Calculated properties

Si4Ge3Sn [R3m] | r2SCAN | density of states within about 0.2 eV of the Fermi level: 0.058 states/eV per atom
Ba$_2$Ag [I4/mmm] | WC | density of states within about 0.2 eV of the Fermi level: 1.057 states/eV per atom | mean Fermi velocity: 3.620 10⁵ m/s
RuAl5 [P-62m] | MS1 | density of states within about 0.2 eV of the Fermi level: 0.396 states/eV per atom
Sr2Pd [I4/mcm] | PBEsol | density of states within about 0.2 eV of the Fermi level: 0.503 states/eV per atom | shear modulus (Hill average): 14.52 GPa | Young's modulus (Hill average): 37.56 GPa | elastic constant C11: 62.31 GPa | elastic constant C12: 20.20 GPa | elastic constant C13: 17.72 GPa
CsCl-type MgLa | HISS | density of states within about 0.2 eV of the Fermi level: 0.922 states/eV per atom | mean Fermi velocity: 3.721 10⁵ m/s
CaAg$_2$In [Fm$\bar{3}$m] | HSE06 | density of states within about 0.2 eV of the Fermi level: 0.347 states/eV per atom | mean Fermi velocity: 9.815 10⁵ m/s
CuV2Te4 [C2/m] | HSE12 | density of states within about 0.2 eV of the Fermi level: 0.229 states/eV per atom | spin polarisation near the Fermi level: 9.28 % | largest spin moment on one atom: 2.105 μB
L12 Ni3Sn [Pm-3m], +1.6% uniaxial strain along [001] | WC | density of states within about 0.2 eV of the Fermi level: 0.692 states/eV per atom | mean Fermi velocity: 1.472 10⁵ m/s
W$_6$PtGa [Pm$\bar{3}$] | r2SCAN (remark: doubtful) | density of states within about 0.2 eV of the Fermi level: 0.421 states/eV per atom
Cu3InSb2 [I4/mmm] | HSE06 | density of states within about 0.2 eV of the Fermi level: 0.337 states/eV per atom
TiSnPtSe$_6$ [P3m1], under biaxial strain of +3.6% in the (0001) plane, other dimensions fixed | rVV10 | density of states within about 0.2 eV of the Fermi level: 0.358 states/eV per atom | energy relative to the unstrained cell: 26.92 meV/atom | mean in-plane stress, positive in tension: 4.596 GPa
ZrAuCd$_4$ [P6/mmm] | SCAN+rVV10 | density of states within about 0.2 eV of the Fermi level: 0.440 states/eV per atom
MnSeF [P3m1] | MS-PBEl | density of states within about 0.2 eV of the Fermi level: 0.322 states/eV per atom | mean Fermi velocity: 3.197 10⁵ m/s | spin polarisation near the Fermi level: 100 % | largest spin moment on one atom: 4.112 μB
La2AgCu [P4/mmm] | HSE06 | density of states within about 0.2 eV of the Fermi level: 0.643 states/eV per atom | mean Fermi velocity: 5.775 10⁵ m/s | shear modulus (Hill average): 21.41 GPa | Young's modulus (Hill average): 56.27 GPa | elastic constant C11: 81.63 GPa | elastic constant C12: 34.13 GPa
CdSnAsSb [R3m], uniaxial [0001] strain of +4.5%, laterally clamped | PBEsol | density of states within about 0.2 eV of the Fermi level: 0.104 states/eV per atom | energy relative to the unstrained cell: 13.16 meV/atom | uniaxial stress, positive in tension: 2.841 GPa
Nb$_8$Sn [Fmmm] | HSE06 | density of states within about 0.2 eV of the Fermi level: 0.798 states/eV per atom
Zn6In2N [Fm-3m] | r2SCAN (remark: doubtful: the k-mesh, or the interpolation on it, may be too coarse) | density of states within about 0.2 eV of the Fermi level: 0.227 states/eV per atom
CdCo$_2$O$_3$ [P3m1] | AM05+U (remark: not the ground state) | density of states within about 0.2 eV of the Fermi level: 0.032 states/eV per atom | spin polarisation near the Fermi level: 94.79 % | largest spin moment on one atom: 2.708 μB
NiAuIn$_4$ [P4/mmm] | PBEsol | density of states within about 0.2 eV of the Fermi level: 0.364 states/eV per atom
Y$_2$Ni$_2$GeSi [P$\bar{6}$m2] | SG4 | density of states within about 0.2 eV of the Fermi level: 0.803 states/eV per atom
Mg6Pd2Zn [P-3m1] | r2SCAN+SOC | density of states within about 0.2 eV of the Fermi level: 0.281 states/eV per atom
Sc2HfVO [P4/mmm], on the lattice of Sc2HfNbO | LAK | density of states within about 0.2 eV of the Fermi level: 0.641 states/eV per atom | spin polarisation near the Fermi level: -18.14 % | largest spin moment on one atom: 1.923 μB
Ir$_4$Co [R$\bar{3}$m] | PBEsol+SOC | density of states within about 0.2 eV of the Fermi level: 1.034 states/eV per atom | largest spin moment on one atom: 1.536 μB | largest orbital moment on one atom, in size: 0.092 μB
MgAl$_2$B$_6$ [P6/mmm] | TM | density of states within about 0.2 eV of the Fermi level: 0.091 states/eV per atom